Computed values

GaMn₃ in Pm3̄n, No. 223 by PW91 (remark: not the ground state; doubtful) => magnetic moment per atom 0.2 μ_B/atom [experiment: GaMn3 (tetragonal D0_22, I4/mmm): saturation moment per atom = 0.25 μB (approximate value)]
NiPd₆Rh₂₁ in P4mm, No. 99 by GGA-PBE => magnetic moment per atom 0.1 μ_B/atom
Ag₂NiPd in Pmmm, No. 47, spins alternating (010) planes by GGA-PBE => magnetic moment per atom 0.0 μ_B/atom
AsLiMn in P4/nmm, No. 129, +2% uniaxial strain along [110] by GGA-PBEsol => magnetic moment per atom 0.5 μ_B/atom
barium iron tantalate (Ba₂FeTaO₆) in P4/mmm, No. 123 by rev-vdW-DF2+U (remark: not the ground state) => magnetic moment per atom 0.5 μ_B/atom
FeMnNiPt in Pmm2, No. 25, -1.5% biaxial strain in the (001) plane by GGA-PBEsol => magnetic moment per atom 0.0 μ_B/atom
AsMnPt in F4̄3m, No. 216, on the lattice of MnPtSb by GGA-PBE => magnetic moment per atom 1.4 μ_B/atom
BaCaVO4 in I4mm by GGA-PBE => magnetic moment per atom 0.1 μ_B/atom
spinel Mg₂O₄V, spins ferromagnetic by LAK => magnetic moment per atom 0.1 μ_B/atom
AlMnZr₂ in Fm3̄m, No. 225 by GGA-PBE => magnetic moment per atom 0.0 μ_B/atom
half-Heusler MnPdSb by GGA-PBEsol => magnetic moment per atom 1.4 μ_B/atom [experiment: saturation moment per atom = 1.32 μB (C1b)]
F₇FeRbZr in Cmcm, No. 63 by PBE+U => magnetic moment per atom 0.4 μ_B/atom
HfTa2Fe in P4/mmm by r2SCAN+rVV10 => magnetic moment per atom 0.2 μ_B/atom
FeNi₃O₈Si₂ in Pmc2₁, No. 26 by PBE+U => magnetic moment per atom 0.0 μ_B/atom
ZrCo3B3C in P63/m by GGA-PBE => magnetic moment per atom 0.0 μ_B/atom
CoZnTe2 in P-4m2 by r²SCAN => magnetic moment per atom 0.0 μ_B/atom
RbK2Mn2F7 in I4/mmm, +1.5% biaxial strain in the (001) plane by r²SCAN (remark: not the ground state) => magnetic moment per atom 0.8 μ_B/atom
AuCo₂FeNi₄ in Pmm2, No. 25, +1% biaxial strain in the (100) plane by GGA-PBE => magnetic moment per atom 1.1 μ_B/atom
TiPtTe4 in P2/m by r²SCAN => magnetic moment per atom 0.0 μ_B/atom
CCoTS (Cu₂CoSnS₄) in Fmm2, No. 42 by r²SCAN => magnetic moment per atom 0.0 μ_B/atom
AgCr₂CuSe₄ in Cm, No. 8 by GGA-PBE => magnetic moment per atom 0.8 μ_B/atom
EuLaO₈P₂ in I4̄m2, No. 119, -2% biaxial strain in the (110) plane by GGA-PBEsol => magnetic moment per atom 0.5 μ_B/atom
GeMnNi₂ in Fm3̄m, No. 225, on the lattice of MnNi2Sb by r²SCAN => magnetic moment per atom 1.2 μ_B/atom
AuFePd₆ in P4/mmm, No. 123 by revTPSS => magnetic moment per atom 0.6 μ_B/atom